At the PBEsol level, a (11-20)-oriented surface of ordered Ga0.5Al0.5N (P3m1) (slab thickness = 4.7 Å) shows a conduction band minimum below the vacuum level of 3.90 eV.
According to PBEsol, a two-dimensional crystal of HfSTe (biaxial strain ε∥ = +2.4%) has a conduction band minimum below the vacuum level of 4.67 eV.
According to PBEsol, a (10-10)-oriented surface of NbSiC2 (P6_3mc) (slab thickness = 5.5 Å) has a conduction band minimum below the vacuum level of 4.98 eV.
According to PBEsol, the (010) surface of BiF3 (Pnma) (7.2 Å film) has a conduction band minimum below the vacuum level of 3.91 eV.
At the HSE06@PBE level, a (100)-oriented surface of GeSi2 (C2/m) (H-passivated thin film, t = 5.9 Å) shows a conduction band minimum below the vacuum level of 3.07 eV.
As measured, SiO2 (amorphous) has an electron affinity of 0.9 eV (298 K). At the PBEsol level, a (110)-oriented surface of stishovite (silicon(IV) oxide) (slab thickness = 5.9 Å) shows a conduction band minimum below the vacuum level of 4.12 eV.
At the r²SCAN level, a (11-20)-oriented surface of B4 magnesium selenide (slab thickness = 4.2 Å) shows a conduction band minimum below the vacuum level of 2.94 eV.
According to HSE06@PBE, a (110)-oriented surface of zircon-type ZrSiO4 (slab thickness = 7.0 Å) has a conduction band minimum below the vacuum level of 2.74 eV.
According to r²SCAN, the (001) surface of SnGeO4 (P-421m) (18.3 Å film) has a conduction band minimum below the vacuum level of 5.51 eV.
According to LDA, a (010)-oriented surface of Bi3SbSeTe5 (Cm) (slab thickness = 4.3 Å) has a conduction band minimum below the vacuum level of 3.84 eV.
When SnS2 (P-3m1) is measured, the electron affinity is 4.16 eV (single crystal, 300 K, slight surface contamination, possible band bending, XPS and IPES). According to HSE06, a sheet of 2H-SnS2 (P-3m1) (1 layer) has a conduction band minimum below the vacuum level of 4.95 eV.
According to PBEsol, a (100)-oriented surface of hafnium germanate (HfGeO4) (Cmmm) (slab thickness = 9.7 Å) has a conduction band minimum below the vacuum level of 7.18 eV.
At the LDA level, a (11-20)-oriented surface of ordered In0.5Ga0.5Sb (P3m1) (slab thickness = 9.1 Å) shows a conduction band minimum below the vacuum level of 4.11 eV.
At the PBE+D3(BJ) level, a (0001)-oriented surface of alpha-quartz germanium oxide (P3_221) (slab thickness = 5.8 Å) shows a conduction band minimum below the vacuum level of 6.16 eV.
According to HSE06@PBE, a (111)-oriented surface of beta-lead difluoride (slab thickness = 3.5 Å) has a conduction band minimum below the vacuum level of 3.06 eV.
According to PBEsol, a (001) film of ZrGeO4 (about 10 Å thick, with S for the outermost O) has a conduction band minimum below the vacuum level of 4.92 eV.
At the PBE level, a (11-20)-oriented surface of HgK4P2 (R-3m) (slab thickness = 8.4 Å) shows a conduction band minimum below the vacuum level of 2.42 eV.
At the PBE level, a (0001)-oriented surface of Pt3Mg2O8 (R-3m) (slab thickness = 9.7 Å) shows a conduction band minimum below the vacuum level of 5.21 eV.
At the PBEsol level, a (001) film of MgZnO2 (about 11 Å thick) shows a conduction band minimum below the vacuum level of 3.12 eV.
At the PBE level, a (001)-oriented surface of magnesium ditantalate (MgTa2O6) (P4_2/mnm) (slab thickness = 9.2 Å) shows a conduction band minimum below the vacuum level of 4.80 eV.
At the HSE06@PBE level, the (11-20) surface of Cs3HBr2 (P-6m2) (7.3 Å film) shows a conduction band minimum below the vacuum level of 1.09 eV.
According to r²SCAN, a slab model of the (100) surface of GaInO3 (about 13 Å thick, orientation given in the ordered crystal's axes, with gadolinium in place of the outermost indium) has a conduction band minimum below the vacuum level of 3.89 eV.
At the HSE06 level, a (010)-oriented surface of HfPbS3 (Pnma) (slab thickness = 7.6 Å) shows a conduction band minimum below the vacuum level of 4.11 eV.
According to PBE, a (11-20)-oriented surface of ordered Hg0.5Zn0.5S (P3m1) (slab thickness = 7.9 Å) has a conduction band minimum below the vacuum level of 4.32 eV.